We ran r2SCAN shifted to the HSE06 gap on Rb2CrF8 (C2/m) and found that its computed E_onset − Eg is 0.13 eV and its theoretical maximum power conversion efficiency of a 0.5 μm thick solar cell from direct absorption is 6.5 %.
When Rb2RuF8 (C2/m) is calculated with r2SCAN shifted to the HSE06 gap, the computed E_onset − Eg is 0.24 eV and the theoretical maximum power conversion efficiency of a 0.5 μm thick solar cell from direct absorption is 0.5 %.
When Cs3AgSe (P21/m) is calculated with r2SCAN+rVV10 shifted to the HSE06 gap, the computed E_onset − Eg is 0.19 eV and the direct absorption coefficient at 589 nm is 7.1 per μm.
We ran r2SCAN shifted to the HSE06 gap on BaRh(SO4)2 (P-1, #2) and found that its computed E_onset − Eg is 0.14 eV.
We ran r2SCAN+U shifted to the HSE06 gap on K3TiV2O8 (C2/m) and found that its computed E_onset − Eg is 0.35 eV, its energy at which direct absorption first reaches 10 per micrometre is 2.10 eV, its direct absorption coefficient at 589 nm is 12 per μm and its theoretical maximum power conversion efficiency of a 0.5 μm thick solar cell from direct absorption is 20.8 %.
When K4Ru2H7P4O18 (P21/c) is calculated with r2SCAN shifted to the HSE06 gap, the computed E_onset − Eg is 0.00 eV, the energy at which direct absorption first reaches 10 per micrometre is 1.96 eV, the direct absorption coefficient at 589 nm is 0.00 per μm and the theoretical maximum power conversion efficiency of a 0.5 μm thick solar cell from direct absorption is 3.8 %.
We ran r2SCAN+rVV10 shifted to the HSE06 gap on Na3Pu2SbSe6 (C2/m, #12) and found that its computed E_onset − Eg is 0.19 eV, its energy at which direct absorption first reaches 10 per micrometre is 3.83 eV and its theoretical maximum power conversion efficiency of a 0.5 μm thick solar cell from direct absorption is 11.5 %.
When Ba5NbN4F2 (Amm2, #38) is calculated with r2SCAN shifted to the HSE06 gap, the computed E_onset − Eg is 0.37 eV, the energy at which direct absorption first reaches 10 per micrometre is 1.25 eV, the direct absorption coefficient at 589 nm is 5.5 per μm and the theoretical maximum power conversion efficiency of a 0.5 μm thick solar cell from direct absorption is 19.0 %.
When K2Pb2TeS2 (C2/m, #12) is calculated with r2SCAN shifted to the HSE06 gap + spin-orbit coupling, the computed E_onset − Eg is 0.14 eV and the direct absorption coefficient at 589 nm is 31 per μm.
When CsCuPaTe3 (Cmcm) is calculated with r2SCAN+rVV10 shifted to the HSE06 gap, the computed E_onset − Eg is 0.15 eV and the direct absorption coefficient at 589 nm is 2.0 per μm.
We ran r2SCAN shifted to the HSE06 gap on Li5Ce5Si4N12 (P-4b2, #117) and found that its computed E_onset − Eg is 0.02 eV, its energy at which direct absorption first reaches 10 per micrometre is 2.49 eV, its direct absorption coefficient at 589 nm is 0.00 per μm and its theoretical maximum power conversion efficiency of a 0.5 μm thick solar cell from direct absorption is 14.7 %.
When NiSnOS (P-1) is calculated with r2SCAN shifted to the HSE06 gap, the computed E_onset − Eg is 0.44 eV, the energy at which direct absorption first reaches 10 per micrometre is 2.17 eV, the direct absorption coefficient at 589 nm is 3.7 per μm and the theoretical maximum power conversion efficiency of a 0.5 μm thick solar cell from direct absorption is 16.5 %.